compound, symmetry, theory, result
tetragonal Pt6CuGa2, #136, r²SCAN, 4p-projected electron count per Ga site in the occupied bands 2.3; centre of gravity of the occupied Ga 4p states with respect to the Fermi energy -4.78 eV
trigonal Cr6CN2, #162, r²SCAN, 3d-projected electron count per Cr site in the occupied bands 4.8; centre of gravity of the occupied Cr 3d states with respect to the Fermi energy -2.38 eV; 2p-projected electron count per C site in the occupied bands 3.4; centre of gravity of the occupied C 2p states with respect to the Fermi energy -4.75 eV; 2p-projected electron count per N site in the occupied bands 4.1; centre of gravity of the occupied N 2p states with respect to the Fermi energy -6.17 eV
ilmenite-type TlSbO3, #148, r2SCAN+rVV10, 6s-projected electron count per Tl site in the occupied bands 1.7; occupied Tl 6s band centre relative to the VBM -3.19 eV; 6p-projected electron count per Tl site in the occupied bands 0.7; occupied Tl 6p band centre relative to the VBM -3.10 eV; 5s-projected electron count per Sb site in the occupied bands 0.7; occupied Sb 5s band centre relative to the VBM -8.78 eV
rhombohedral La3PrZr4O14, #166, r²SCAN, 4d-projected electron count per Zr site in the occupied bands 1.7; occupied Zr 4d band centre relative to the VBM -2.66 eV; 2p-projected electron count per O site in the occupied bands 4.9; occupied O 2p band centre relative to the VBM -1.65 eV
monoclinic ZnIn6Bi, #12, r²SCAN, 3d-projected electron count per Zn site in the occupied bands 10; centre of gravity of the occupied Zn 3d states with respect to the Fermi energy -7.54 eV; 5s-projected electron count per In site in the occupied bands 1.3; centre of gravity of the occupied In 5s states with respect to the Fermi energy -4.76 eV; 5p-projected electron count per In site in the occupied bands 1.8; centre of gravity of the occupied In 5p states with respect to the Fermi energy -3.55 eV
AgHg2NpO6, P-1, r2SCAN+rVV10, 4d-projected electron count per Ag site in the occupied bands 9.7; occupied Ag 4d band centre relative to the VBM -2.40 eV; 5d-projected electron count per Hg site in the occupied bands 9.7; occupied Hg 5d band centre relative to the VBM -6.46 eV; 6d-projected electron count per Np site in the occupied bands 1.8; occupied Np 6d band centre relative to the VBM -4.75 eV
tetragonal Co2Ni9Zn, #123, r²SCAN, 3d-projected electron count per Co site in the occupied bands 7.7; centre of gravity of the occupied Co 3d states with respect to the Fermi energy -3.02 eV; 3d-projected electron count per Ni site in the occupied bands 8.8; centre of gravity of the occupied Ni 3d states with respect to the Fermi energy -2.32 eV; 3d-projected electron count per Zn site in the occupied bands 10; centre of gravity of the occupied Zn 3d states with respect to the Fermi energy -7.42 eV
trigonal FeGaIrO6, #163, r2SCAN+U, 3d-projected electron count per Fe site in the occupied bands 5.6; occupied Fe 3d band centre relative to the VBM -6.38 eV; 4s-projected electron count per Ga site in the occupied bands 0.5; occupied Ga 4s band centre relative to the VBM -6.25 eV; 4p-projected electron count per Ga site in the occupied bands 0.6; occupied Ga 4p band centre relative to the VBM -4.87 eV